Crystal & Symmetry & Case & Functional & Remark & Result \\
\hline
Ag$_{2}$GeTe$_{3}$ & No. 9 & (010)-oriented surface & r2SCAN+rVV10 & - & surface energy 0.47 J/m² \\
Zr$_{8}$C$_{7}$As$_{2}$ & No. 164 & - & DFT (r2SCAN) & - & formation energy -0.91 eV per atom \\
K$_{3}$PtF & No. 221 & - & DFT (r2SCAN) & - & formation energy -1.18 eV per atom \\
Cs4BeGa3Ti3O12(AsO4) & P1 & - & hybrid DFT (HSE06) & - & volume 18.3 Å³ per atom \\
K2PtSiTe4 & I4/mcm & - & the study of doping limits (r2SCAN+rVV10, against HSE06's band edges) & - & p-type doping limit above the valence-band top -0.53 eV; n-type doping limit below the conduction-band bottom 0.63 eV \\
Ni$_{9}$Rh$_{3}$SnSb$_{8}$Te$_{7}$ & No. 156 & - & DFT (r2SCAN) & - & formation energy -0.30 eV per atom \\
Ba$_{5}$CuAs$_{3}$ & No. 193 & - & r2SCAN+rVV10 & - & net magnetic moment 0.00 μB per atom \\
LuBi$_{3}$O$_{6}$ & No. 148 & - & DFT (r2SCAN) & - & shear modulus 35 GPa; Young's modulus 87 GPa \\
Ti$_{2}$CSe$_{2}$ & No. 164 & - & DFT (r2SCAN) & - & bulk modulus 44 GPa \\
Ru8Te13S3 & R3 & - & r2SCAN+rVV10 & - & formation energy -0.40 eV per atom \\
Cu$_{21}$W$_{11}$Se$_{4}$S$_{40}$ & No. 1 & - & DFT (r2SCAN) & - & computed band gap 0.00 eV \\
NaSn$_{2}$(PO$_{4}$)$_{3}$ & No. 148 & (2$\bar{1}$$\bar{1}$6)-oriented surface & DFT (r2SCAN) & perhaps lowered by a distortion & surface energy 1.18 J/m² \\
LuMg$_{2}$ & No. 129 & - & DFT (r2SCAN) & the magnetic order is undecided & net magnetic moment 0.10 μB per atom \\
ordered W$_{0.5}$Mo$_{0.5}$O$_{3}$ & No. 4 & - & r2SCAN+U+rVV10 & - & volume 12.7 Å³ per atom \\
Cu$_{2}$HgSiS$_{4}$ & No. 31 & interstitial H atom (H$_\text{i}$) & the study of a defect in HSE06 (with r2SCAN's lattice and size correction) & - & defect's acceptor level by HSE06, above the valence-band top 1.27 eV; defect's deepest level by HSE06, from the nearer band edge 0.43 eV; interstitial hydrogen's donor level below the conduction-band bottom, by HSE06 0.43 eV; formation energy of interstitial H⁺ at the valence-band top, from H2 gas, by HSE06 0.73 eV \\
RbK3Lu3HfO7N & Pmn2_1 & - & DFT (r2SCAN) & - & formation energy -2.76 eV per atom \\
Tb$_{5}$NiBi$_{2}$ & No. 62 & - & DFT (r2SCAN) & 4f moments left out & largest atomic moment 0.15 μB; magnetisation 0.05 T; size of the spin polarisation at Fermi level 39 % \\
Ca$_{5}$Y$_{2}$O$_{8}$ & No. 12 & - & DFT (r2SCAN) & - & volume 14.7 Å³ per atom \\
KTi5TaSi10As2 & Imm2 & - & DFT (r2SCAN) & - & volume 16.1 Å³ per atom \\
Bi$_{2}$OTeS & No. 129 & - & r2SCAN+D4 & - & volume 24.6 Å³ per atom \\
ZnIr$_{2}$S$_{4}$ & No. 12 & (001)-oriented surface & DFT (r2SCAN) & - & surface energy 0.45 J/m² \\
Ba$_{2}$AuO$_{3}$ & No. 71 & - & r2SCAN+rVV10 & - & bulk modulus 90 GPa \\
Zr36Ni11PbN12 & Pmm2 & - & DFT (r2SCAN) & - & density 7.27 g/cm³; energy above competing phases 17 meV/atom; cohesive energy 6.30 eV/atom; states at Fermi level 0.54 per eV per atom \\
BeCo$_{2}$Al$_{6}$O$_{12}$ & No. 164 & neutral missing O atom (v$_\text{O}$), O-rich & r2SCAN+U & - & formation energy 6.62 eV \\